{"compound": "gaseous Co(iPr-amd)2⁻", "system": "triplet, anion of: bis(N,N'-diisopropylacetamidinato)cobalt", "method": "ωB97X-D3(BJ)", "remark": "the ion is at best metastable", "Hirshfeld charge on Co [e]": 0.08, "least positive Hirshfeld charge on one N,N'-diisopropylacetamidinato ligand [e]": -0.55, "most positive Hirshfeld charge on one N,N'-diisopropylacetamidinato ligand [e]": -0.53, "Hirshfeld spin population on the Co atom": 1.92, "Hirshfeld spin population on each N,N'-diisopropylacetamidinato ligand": 0.04}